a-InGaZnO₄ at a low density of 5.24 g/cm³, O atom (bonded to 2 In and 1 Zn at 1.90 to 2.12 Å), quenched structure 2, no defects; r2SCAN (remark: such values missed their lab check; a learned potential made the glass); quadrupole coupling C_Q of ¹⁷O 4.07 MHz; field-gradient asymmetry η 0.75
SiPh(OMe)3 adsorbed on bare TiN(100), coverage 0.56 per nm², intact; r2SCAN+rVV10; deformation energy of the surface 1.00 eV; deformation energy of the adsorbate 2.00 eV; interaction energy of the deformed adsorbate and surface -5.06 eV; nonlocal dispersion term of the adsorption energy -1.05 eV
the gas-phase reaction BCl2(NHMe) → BHCl2 + HN=CH2; transition-state theory on ωB97M-V//PBE0-D3(BJ) (remark: not checked against measurements); log10 of the high-pressure rate constant in s⁻¹ (200 °C) -17.6; log10 of the high-pressure rate constant in s⁻¹ (300 °C) -12.3; log10 of the high-pressure rate constant in s⁻¹ (400 °C) -8.5
cubic Sc2O3 in Ia-3, F on O's site next to interstitial H, in its lowest form at each charge; DD-r2SCAN (remark: the pair may not be bound; not checked against measurements); relaxation volume (charge +2, Fermi level at the valence band top) 4.2 Å³; relaxation volume (charge +2, Fermi level at the conduction band bottom) 6.8 Å³; slope of the formation energy with tensile biaxial strain in the (001) plane (charge +2, Fermi level at the valence band top, minimum over orientations) -76 meV/%; slope of the formation energy with tensile biaxial strain in the (001) plane (charge +2, Fermi level at the valence band top, maximum over orientations) -27 meV/%; slope of the formation energy with tensile strain under uniaxial stress along [110] (charge +2, Fermi level at the valence band top, minimum over orientations) -44 meV/%; slope of the formation energy with tensile strain under uniaxial stress along [110] (charge +2, Fermi level at the valence band top, maximum over orientations) -3 meV/%
the reaction CH3NCH2* → CH2NCH2* + H* on Mo/N-terminated β-Mo2N(001); optB88-vdW//rev-vdW-DF2 (remark: the same calculation in rev-vdW-DF2 missed its lab check); activation barrier from the adsorbed reactant 0.68 eV; energy of the transition state relative to the gas-phase reactant -1.76 eV
amorphous WO₃ with 4.1 OH/nm² (model of the native oxide on W), reaction [C4H12NSi]H* + Hf(NMe2)4 → [C4H12NSi]Hf(NMe2)3* + HNMe2 (Hf(NMe2)4 = tetrakis(dimethylamido)hafnium) at a full inhibitor layer of bis(dimethylamino)dimethylsilane (bound by SiMe2(NMe2)2 + 2 H* → SiC4H13N* + C2H7N; 2.0 per nm²), 1.46 nm² periodic slab, gas held at 10 Pa; transition-state theory on optB88-vdW//r2SCAN+rVV10 (remark: not checked against measurements; a structure isn't fully relaxed; from a constrained structure, not a true saddle; one patch of a glass that a learned potential made; other bonds change too; the reference layer relaxed to a lower form; with estimated vibrations); log10 of the net rate per site in s⁻¹, ignoring competing reactions (150 °C) -13.0; log10 of the net rate per site in s⁻¹, ignoring competing reactions (250 °C) -11.6; log10 of the net rate per site in s⁻¹, ignoring competing reactions (350 °C) -10.7
β-ZrF4(-111), ligand transfer F* + SiCl4 → Cl* + SiFCl3, which hands Cl to a top Zr atom (originally bonded to 6 F), 1.80 nm² cell; RPBE//r2SCAN+rVV10 (remark: r2SCAN+rVV10 missed its lab check on barriers); activation barrier (from the adsorbed state) 0.93 eV; transition-state energy (relative to the separated reactants) 1.38 eV; reverse barrier (from the adsorbed products) 1.16 eV; overall barrier (largest rise from any state to a later one, desorption included) 1.38 eV
wurtzite Al0.83Sc0.17N with Ga on 50% of the cation sites, stress-free, one quasi-random Ga24Al16Sc8N48 cell, single domain; PBEsol (remark: the same calculation in r2SCAN+rVV10 missed its lab check); piezoelectric constant d33 7.4 pm/V; piezoelectric constant d31 -3.2 pm/V; piezoelectric constant d15 -3.6 pm/V; piezoelectric constant d33,f of a clamped film (along c) 4.88 pm/V
Al(CH₃)₂I* → Al(CH₃)₂* + I* on Mo(111); RPBE//rev-vdW-DF2 (remark: this method puts whole depositions too far uphill); reaction energy (each species adsorbed separately) -0.44 eV
the gas-phase dissociation AlOCl2⁻ → AlCl2⁻ + O; ωB97M-V//ωB97X-D3(BJ) (remark: not checked against measurements); dissociation energy at 0 K 5.77 eV
V_O defect in a stack of m-HfO₂(010) sandwiched between TiN(001) electrodes, with added O at an areal density of 7.5 nm⁻², interface #2, 9.2 Å from the electrode's outermost atomic layer, in the monoclinic phase of HfO₂, CN = 3 (Hf), 9.4×10¹³/cm²; r2SCAN (remark: one site in one model; not checked against measurements); formation energy at the electrode's Fermi level (against O2 molecules) 6.20 eV; scavenging energy to move this site's O into the electrode (negative if favourable) (on an inner site of the electrode's N, which is pushed towards the interface or into it) 5.50 eV; scavenging energy to move this site's O into the electrode (negative if favourable) (in a vacancy of N that the electrode already has) 1.01 eV; energy to move this site's O to the nearer interface (negative if favourable) 3.89 eV
hydrogen-terminated silicon (111) with one Si-H bond per top-layer atom, etch step (*Si)SiI3 + HCl(g) → *SiH + SiI3Cl(g) (HCl breaking the last Si-Si back bond), supercell cross-section 1.15 nm²; r2SCAN+rVV10 (remark: its k-points omit Γ, so the gap may be too wide); highest occupied level of the slab (before the step, relative to vacuum) -5.29 eV; lowest unoccupied level of the slab (before the step, relative to vacuum) -3.86 eV; highest occupied level of the slab (after the step, with any gaseous product gone, relative to vacuum) -5.05 eV
a-Al₂O₃ with a surface OH coverage of 7.2 per nm², reaction [C5H7O2]* + WCl5 → Cl* + [C5H7O2]WCl4* at a full inhibitor layer of acetylacetone (enol) (bound by Hacac + OH* → C5H7O2* + H2O; 3.6 per nm²), less one molecule per cell,, simulation cell cross-section 1.11 nm²; optB88-vdW//r2SCAN+rVV10 (remark: not checked against measurements; a surface atom is drawn up, over an unknown barrier; from a constrained structure, not a true saddle; one patch of a glass that a learned potential made; the slab has a lower form); transition-state energy (relative to the separated reactants) -0.90 eV; activation barrier (from the adsorbed state) 0.37 eV
BN in F-43m, O on N's site next to interstitial H, in its lowest form at each charge; HSE06 (remark: the pair may not be bound; not checked against measurements); transition level above the valence band top at a hydrostatic volume change of -1.5% (+2/0) 2.456 eV; transition level above the valence band top at a hydrostatic volume change of +1.5% (+2/0) 2.474 eV; transition level above the valence band top at -2% biaxial strain in the (001) plane in the most favourable orientation (+2/0) 2.378 eV; transition level above the valence band top at +2% biaxial strain in the (001) plane in the most favourable orientation (+2/0) 2.326 eV; transition level above the valence band top at -1% strain under uniaxial stress along [110] in the most favourable orientation (+2/0) 2.421 eV; transition level above the valence band top at +1% strain under uniaxial stress along [110] in the most favourable orientation (+2/0) 2.446 eV
[Cu(H₂O)₄]^+ + SO₄^2- = [Cu(SO₄)(H₂O)₂]^- + 2 H₂O (aqueous), ligand, in any protonation state: sulfate; PBE0-D3(BJ)/SMD//B3LYP-D4 with 12 explicit outer waters (remark: the same calculation in ωB97M-V/SMD missed its lab check; the method's mean absolute error on like measurements is 2.2 log units); log10 of the binding constant at 25 °C 4.1
gas-phase dissociative electron attachment e⁻ + Si2 → Si⁻ + Si, parent molecule: disilicon; ωB97M-V//ωB97X-D3(BJ) (remark: not checked against measurements); thermochemical threshold energy at 0 K 2.05 eV
elementary step SiF(ads) + H(ads) → HF(ads) + Si(ads) on Ir(211); rev-vdW-DF2 (remark: not checked against measurements); reaction energy (each species adsorbed separately) 2.07 eV
GaAs (F-43m) at a substitutional Be doping level of 6.9×10²⁰ cm⁻³ (Ga-site dopant fraction x = 3.12%), regularly spaced neutral dopants, constrained to the pristine r2SCAN cell, no SO coupling; r2SCAN (remark: the same calculation in HSE06 missed its lab check); rise of the absorption edge (undoped host with as many holes in rigid bands) 0.417 eV; optical effective mass (undoped host with as many holes in rigid bands) 0.409 m_e; unscreened plasma energy (undoped host with as many holes in rigid bands) 1.52 eV
the gas-phase dissociative ionization e⁻ + C2F5I → CF3CFI + F⁺ + 2 e⁻, parent molecule: pentafluoroiodoethane; CCSD(T)//ωB97X-D3(BJ); thermochemical threshold energy at 0 K 22.18 eV
V_O + 2 F near the amorphous SiO₂/amorphous InGaZnO₄ interface, model 2, z = 0.5 Å into amorphous InGaZnO₄, with z = 0 at interface 2; HISS (remark: one site in one model; the defect moves or rebonds away from this site; a lower structure may be missing; not checked against measurements); passivation reaction energy (negative if exothermic) exchanging atoms with F2 molecules (Fermi level at mid-gap of amorphous InGaZnO4) -5.24 eV; passivation reaction energy (negative if exothermic) from 2 HF, releasing H2 (Fermi level at mid-gap of amorphous InGaZnO4) 0.84 eV
wurtzite GaN with Zn on 12.5% of the cation sites and Hf on 12.5% of the cation sites, stress-free, one quasi-random Ga36Zn6Hf6N48 cell, uniform polarization reversal through the layered hexagonal structure; r2SCAN (remark: not checked against measurements); switching barrier 320.4 meV per formula unit; energy of the reversed state relative to the start, with the dopants left in place -3.3 meV per formula unit; spontaneous polarization (half the charge switched along c) 124.5 μC/cm²
3C-SiC, Ru substitutional on Si, uncharged defects, concentration 1×10^20 cm^-3; HSE06 (partly with r2SCAN force constants) + T-matrix and Boltzmann transport (remark: the same calculation in r2SCAN missed its lab check; may not be converged in the phonon mesh; from a small supercell, whose images affect the defect strongly); lattice thermal conductivity at 300 K (free paths limited by boundaries to 20 nm) 31.6 W/(m K); lattice thermal conductivity at 300 K (free paths limited by boundaries to 100 nm) 71.2 W/(m K); lattice thermal conductivity at 300 K (free paths limited by boundaries to 1000 nm) 117 W/(m K)
gaseous RuF4⁻, quartet, anion of: ruthenium tetrafluoride; ωB97X-D3(BJ); zero-point energy 0.209 eV; lowest harmonic wavenumber 98 cm-1; highest harmonic wavenumber 614 cm-1
InP (F-43m) at a substitutional C doping level of 6.1×10²⁰ cm⁻³ (In-site dopant fraction x = 3.12%), periodic array of neutral dopants, at the undoped r2SCAN+rVV10 lattice, site symmetry 3m, no spin-orbit coupling; r2SCAN (remark: not checked against measurements; another form is close in energy, and other methods may prefer it); shift on doping of the lowest level into which the valence band edge splits (majority spin) -0.171 eV; spectral weight of the lowest level into which the valence band edge splits (majority spin) 8 %; shift on doping of the second-lowest level into which the valence band edge splits (majority spin) -0.031 eV; spectral weight of the second-lowest level into which the valence band edge splits (majority spin) 60 %; shift on doping of the third-lowest level into which the valence band edge splits (majority spin) 0.364 eV; spectral weight of the third-lowest level into which the valence band edge splits (majority spin) 21 %